Computed values

At the rVV10 level, ordered W$_{0.25}$Mo$_{0.75}$O$_3$ (Pm) shows a cell volume per atom of 12.9 Å³/atom. At the HSE06@PBE level, a nanosheet of ordered In$_{0.75}$Ga$_{0.25}$Se (remark: doubtful) shows a conduction band minimum below the vacuum level of 4.03 eV.